Simulation summary

[PBEsol] WMo (Cmmm), (010) surface, 6.7 Å film: density of states within about 0.2 eV of the Fermi level = 0.901 states/eV per atom
[LDA] CoTe2 (P-3m1), sheet, 1 layer: density of states within about 0.2 eV of the Fermi level = 0.652 states/eV per atom
[PBEsol] MoWSi₄(110) surface (Imma), 5.9-Å-thick slab: density of states within about 0.2 eV of the Fermi level = 0.455 states/eV per atom
[r2SCAN] fluorite-type cobalt disilicide(111) surface (Fm3̄m), 12.3-Å-thick slab: density of states within about 0.2 eV of the Fermi level = 0.496 states/eV per atom
[PBEsol] D022 zirconium trialuminide(100) surface, 7.9-Å-thick slab: density of states within about 0.2 eV of the Fermi level = 0.688 states/eV per atom
[PBEsol] CCOC(100) surface (I4/mmm), 5.7-Å-thick slab (remark: doubtful): density of states within about 0.2 eV of the Fermi level = 0.254 states/eV per atom
[PBE+D3(BJ)] TiSSe (P3m1), two-dimensional (2D) nanosheet, 4 monolayers: density of states within about 0.2 eV of the Fermi level = 0.245 states/eV per atom
[r2SCAN] Mn₂ThGe₂(100) surface (I4/mmm), 8.0-Å-thick slab: density of states within about 0.2 eV of the Fermi level = 0.566 states/eV per atom, spin polarisation near the Fermi level = -5.44 %
[optB86b-vdW] V₃B₂(100) surface (P4/mbm), 11.5-Å-thick slab: density of states within about 0.2 eV of the Fermi level = 0.638 states/eV per atom
[PBE] AgCoSi₄(112̄0) surface (R3̄m), 7.6-Å-thick slab: density of states within about 0.2 eV of the Fermi level = 0.298 states/eV per atom
[LDA] rocksalt cadmium(II) selenide(001) surface, 14.3-Å-thick slab (remark: doubtful): density of states within about 0.2 eV of the Fermi level = 0.203 states/eV per atom
[PBEsol] Li₂Ca(100) surface (I4/mmm), 17.1-Å-thick slab: density of states within about 0.2 eV of the Fermi level = 0.825 states/eV per atom